Computed values

- free pair of neutral manganese and rhenium atoms, lowest state found, φ defined by V(r) = (Z_1Z_2e²/4πε_0r)φ(r): scalar-relativistic r²SCAN (remark: not checked against measurements) Coulomb screening factor for atoms 0.3 Å apart 0.115, Coulomb screening factor for atoms 0.35 Å apart 0.0887, Coulomb screening factor for atoms 0.4 Å apart 0.0687, Coulomb screening factor for atoms 0.45 Å apart 0.0538, Coulomb screening factor for atoms 0.5 Å apart 0.0428, Coulomb screening factor for atoms 0.6 Å apart 0.0278
- dried amorphous SiO₂ substrate with exposed, strained silicon sites and 1.4 × 10¹⁴ free OH groups per cm², surface O atom (bonded to 2 Si, and to Mo of the adsorbate; 0.5 Å below the adsorbate-free surface's top heavy atom) beside intact adsorbed MoOCl4, areal coverage of 0.69 per square nanometer: r²SCAN ΔSCF on r²SCAN+rVV10 geometries (remark: its lab check passed, but had no case like this; one small patch, and a learned potential made the glass; the surface is metastable, as it has a lower form; at best metastable, as a reacted form is lower) binding energy Eb of the oxygen 1s level with respect to the vacuum level of the surface without adsorbates (calibrated to one measured line) 537.75 eV, O 1s BE shift from the substrate signal -0.42 eV, O 1s XPS shift due to initial-state effects, measured from the substrate's own peak 0.45 eV, final-state term of ΔEB(O 1s) relative to the substrate peak -0.87 eV